First-principles data

| formula | space group | system | method | remark | result |
|---|---|---|---|---|---|
| clean Co(0001) | - | reaction Ru(tmm)(CO)3 → C7H5O3Ru* + H* (by C-H scission; Ru(tmm)(CO)3 = tricarbonyl(trimethylenemethane)ruthenium) at a full inhibitor layer of acetic acid (bound by AcOH → C2H3O2* + ½ H2; 6.8 per nm²), 1.47 nm² periodic slab model | rev-vdW-DF2//r²SCAN+rVV10 | not checked against measurements; an unconfirmed saddle; the inhibitors move aside, over an unknown barrier | energy of the transition state with respect to the separated reactants 2.64 eV; activation energy from the adsorbed state 3.06 eV; ΔE_TS, inhibited minus uninhibited surface, each at its best site 4.83 eV |
| unsupported 8-cation-layer slab model of the (0001) surface of α-Al2O3 (corundum, R-3c) | - | indexing cell: 4.8 × 4.8 × 13.0 Å, surface substitution: O → 2 Cl, count on each face: 1 per 20 Å² cell | r²SCAN+rVV10 | not checked against measurements | cation sublattice layer spacing L1–L2 (L1 at the surface, both faces averaged) 2.124 Å; cation sublattice layer spacing L2–L3 (L1 at the surface, both faces averaged) 2.217 Å; cation sublattice layer spacing L3–L4 (L1 at the surface, both faces averaged) 2.150 Å; cation sublattice layer spacing L4–L5 (L1 at the surface, both faces averaged) 2.160 Å |
| amorphous SiO2 surface with an OH density of 4.1 nm⁻² | - | reaction O-H* + Ru(EtCp)2 → O-Ru(EtCp)* + EtCpH (Ru(EtCp)2 = bis(ethylcyclopentadienyl)ruthenium) at a full inhibitor layer of CF3COOH (bound by CF3COOH + OH* → C2O2F3* + H2O; 3.4 per nm²), A = 1.45 nm², P = 10 Pa | transition-state theory on rev-vdW-DF2//r²SCAN+rVV10 | not checked against measurements; a higher saddle may lie on the way; crowded by its periodic images; from a constrained structure, not a true saddle; one patch of a glass that a learned potential made; the separated products may be too high; the slab has a lower form; with estimated vibrations | log10(net TOF / s⁻¹) at 150 °C, without competing reactions -39.1; log10(net TOF / s⁻¹) at 250 °C, without competing reactions -32.3; log10(net TOF / s⁻¹) at 350 °C, without competing reactions -27.6 |
| a 3-atom Rh cluster on bare Si0.5Ge0.5(100), with buckled dimers (p(2×2)) | - | lowest form found, including any reaction with the surface | rev-vdW-DF2 | the same calculation in r2SCAN+rVV10 missed its lab check; may include a change of the surface itself; an atom lies within the surface; it reacts with the surface, and a lower structure may well be missing | per-atom energy with the bulk metal as zero -0.23 eV; per-atom atomisation energy of the adsorbed cluster into gas-phase atoms, leaving the clean slab 6.34 eV |
| the reaction CH3CCCCH2* → CH3CCCCH* + H* on Mo(110) | - | - | harmonic transition-state theory on optB88-vdW//rev-vdW-DF2 | the same calculation in rev-vdW-DF2 missed its lab check on barriers | log10 of the forward rate constant in s⁻¹ at 200 °C 8.5; log10 of the forward rate constant in s⁻¹ at 300 °C 9.3; log10 of the forward rate constant in s⁻¹ at 400 °C 9.8; log10 of the reverse rate constant in s⁻¹ at 300 °C, per site at unit coverages 3.1 |
| Al-doped (11-23)[1-100] symmetric tilt grain boundary in hcp Ru | - | 1.21 solute atoms/nm² | r²SCAN | this method missed its lab check | E_seg at the most stable site (reference: most stable site in bulk Ru, negative = bound) -0.79 eV |
| reaction Me-amd* + HI* → HMe-amd* + I* on Rh(111) | - | HMe-amd: N,N'-dimethylacetamidine, Me-amd: N,N'-dimethylacetamidinate | RPBE//rev-vdW-DF2 | not checked against measurements | reaction energy at infinite separation of the adsorbed species -1.48 eV |
| gaseous Ti2(C6H18N4Si)2(NMe2)4 in the saturated vapor over solid Ti2(C6H18N4Si)2(NMe2)4 (C6H18N4Si has SMILES CN(C)[Si]([N-2])(N(C)C)N(C)C) | - | molecular solid crystallizing in P-1, primitive cell containing 1 formula unit | r²SCAN+rVV10//rev-vdW-DF2 | the same calculation in rev-vdW-DF2 missed its lab check on differences between like compounds; melting and decomposition are ignored | vapour-phase mole fraction at the temperature where the vapour pressure reaches 1 Torr 1 |
| gas-phase reaction V(NtBu)I3 → V(NtBu)I2 + I | - | - | a collision-limit estimate on r²SCAN-D4//PBE0-D3(BJ) | not checked against measurements | log₁₀ of the upper-bound high-pressure-limit rate coefficient in s⁻¹ at 200 °C -7.8; log₁₀ of the upper-bound high-pressure-limit rate coefficient in s⁻¹ at 300 °C -3.3; log₁₀ of the upper-bound high-pressure-limit rate coefficient in s⁻¹ at 400 °C -0.1 |
| YNiSn | Pnma | r2SCAN structure, axes b < a < c | r²SCAN with spin–orbit coupling + Boltzmann transport with a constant relaxation time | the same calculation in r2SCAN missed its lab check on Hall coefficients for a constant mean free path; so anisotropic that a polycrystal's value can lie far from the mean | ordinary low-field Hall coefficient R_H for B ∥ a at 295 K (negative for electrons) 7.46 ×10⁻¹⁰ m³/C; ordinary Hall coefficient R_0 at 295 K in a weak field parallel to b (negative for electron-like carriers) -0.010 ×10⁻¹⁰ m³/C; ordinary Hall resistivity per unit field ρ_H/B at 295 K for weak B along c (negative for electron-like conduction) 4.07 ×10⁻¹⁰ m³/C; direction-averaged ordinary low-field Hall coefficient R_H at 295 K (negative for electrons) 3.84 ×10⁻¹⁰ m³/C |
| In-Ga-Zn oxide (amorphous, 1:1:4 metal atomic ratio) | - | Zn atom (bonded to 4 O; 2.71 Å from the defect) at an O vacancy holding one H (charge -1; as H on metal; the missing O was bonded to 4 Zn; nearest metals Zn at 1.5 Å, Zn at 1.7 Å, In at 2.1 Å, Zn at 2.7 Å and Zn at 3.3 Å) | r²SCAN | not checked against measurements; a learned potential made the glass; it may ionize in a larger cell; metals trap two of the electrons, and in HSE06 such forms are almost never as stable as charge +1; without the cell's charged background, about 0.2 eV higher per unit of positive charge; with the core hole its sign may differ | initial-state zinc 1s core-electron binding energy minus its mean value in the film without defects -0.03 eV; Zn 1s binding energy shift without final-state effects, relative to the same atom in the absence of the defect 0.07 eV |
| O vacancy close to the Si(001)/Si4O5N2 interface | - | 4.7 Å into the amorphous Si4O5N2 from interface 1, total charge +1, reaction: among the atoms of Si-H-Si, a step that breaks Si-H and forms N-H | HSE | one path at one site in one model; a more direct path may be much lower; not checked against measurements | forward activation energy 3.00 eV |